Compound, Space group, Method, Remark, Result
V15Al, Pm-3m, r2SCAN meta-GGA, -, elastic constant (C11) 258 GPa; elastic constant (C12) 104 GPa; elastic constant (C44) 40.2 GPa
Pt5 Sc1 Sn5 Zr4, R3m, r2SCAN meta-GGA, -, elastic constant (C11) 222 GPa; elastic constant (C12) 99.0 GPa; elastic constant (C13) 98.5 GPa; elastic constant (C33) 222 GPa; elastic constant (C44) 57.3 GPa; elastic constant (C14) -3.8 GPa
C3 Cr1 Mo1 Y2, Cm, r2SCAN meta-GGA, -, elastic constant (C44) 63.6 GPa; elastic constant (C55) 83.4 GPa; elastic constant (C66) 88.1 GPa; elastic constant (C15) -29.1 GPa; elastic constant (C25) 8.6 GPa; elastic constant (C35) 13.1 GPa
benjaminite (Ag₃Bi₇S₁₂), -, r2SCAN meta-GGA, -, elastic constant (C44) 6.8 GPa; elastic constant (C55) 19.5 GPa; elastic constant (C66) 22.5 GPa; elastic constant (C15) -10.4 GPa; elastic constant (C25) -5.9 GPa; elastic constant (C35) -14.1 GPa
Li1 Na1 Po1, P4/nmm, r2SCAN+rVV10, -, elastic constant (C11) 49.0 GPa; elastic constant (C12) 5.9 GPa; elastic constant (C13) 14.3 GPa; elastic constant (C33) 38.0 GPa; elastic constant (C44) 13.2 GPa; elastic constant (C66) 11.5 GPa
La5In2Ga, Pbam, r2SCAN meta-GGA, -, elastic constant (C11) 56.4 GPa; elastic constant (C12) 19.6 GPa; elastic constant (C13) 36.9 GPa; elastic constant (C22) 77.7 GPa; elastic constant (C23) 30.7 GPa; elastic constant (C33) 89.6 GPa
Ga1 Ge1 La1 Zn2, P4/nmm, r2SCAN meta-GGA, -, elastic constant (C11) 138 GPa; elastic constant (C12) 46.1 GPa; elastic constant (C13) 55.4 GPa; elastic constant (C33) 143 GPa; elastic constant (C44) 48.9 GPa; elastic constant (C66) 49.6 GPa
Au1 F11 Pd2, Ibam, r2SCAN+rVV10, elastically unstable, elastic constant (C44) -3.0 GPa; elastic constant (C55) 8.3 GPa; elastic constant (C66) 18.3 GPa